First-principles data

crystal, symmetry, system, functional, remark, mean outward shift of the defect site's first shell of neighbours [Å], largest shift of a host atom [Å]
Sr₃Rh₂Zn, "R3̄c, rhombohedral", "neutral Zn vacancy, periodic cell with 24 atoms", r²SCAN, -, -0.035, 0.069
NbMoO₄, "I4̄m2, tetragonal", "neutral O vacancy (next to 1 Mo and 2 Nb), periodic cell with 30 atoms", r²SCAN, -, 0.013, 0.151
Au₂Zn₂Al, "P2/c, monoclinic", "neutral Al-on-Zn antisite (12-fold site), periodic cell with 30 atoms", r²SCAN, -, 0.000, 0.066
NbRu₄CuAl₄, "Amm2, orthorhombic", "neutral Ru-on-Al antisite (next to 6 Al, 2 Cu and 6 Ru), periodic cell with 40 atoms", r²SCAN, -, -0.008, 0.115
RbKSe5, Cm, "neutral Rb vacancy, 28-atom cell", r²SCAN, -, -0.015, 0.404
huntite-type LaFe₃B₄O₁₂, -, "neutral B vacancy (site 2 of 2), periodic cell with 40 atoms", r²SCAN, not the ground state, 0.260, 0.318
K₂Sn₂S₅, "C2/c, monoclinic", "neutral S vacancy (site 1 of 3), periodic cell with 36 atoms", HSE06, -, -0.293, 0.350
TiSn₄S₉Se, "P1, triclinic", "neutral S vacancy (site 5 of 9), periodic cell with 30 atoms", rVV10, -, 0.282, 0.520
La₂Pt₄GeSi₃, "P4̄m2, tetragonal", "neutral La-on-Pt antisite (site 1 of 3), periodic cell with 30 atoms", r²SCAN, -, 0.352, 0.355
V₃Ni₄Si₄, "Immm, orthorhombic", "neutral Ni vacancy, periodic cell with 33 atoms", GGA-PBEsol, -, -0.195, 0.239
Hg₂Zn₃S₃Se₂, "R3m, rhombohedral", "neutral Zn vacancy (site 1 of 3), periodic cell with 40 atoms", r²SCAN, -, -0.080, 0.274
SnZrCl6, R-3, "neutral Sn-on-Zr antisite, 32-atom cell", GGA-PBEsol, -, -0.001, 0.014
MgGa2SnO6, P-3m1, "neutral Sn vacancy, 40-atom cell", r²SCAN, -, 0.211, 0.212
Sc₂Mn₃Al, "R3̄m, rhombohedral", "neutral Mn vacancy, periodic cell with 24 atoms", r²SCAN, -, 0.047, 0.173
CdHg3Zn4S8, P3m1, "neutral Zn vacancy (site 4 of 4), 48-atom cell", r²SCAN, -, -0.010, 0.277
La₂Y₄Sn₃O₂, "I4/mmm, tetragonal", "neutral Y-on-Sn antisite (9-fold site), periodic cell with 33 atoms", r²SCAN, -, 0.006, 0.094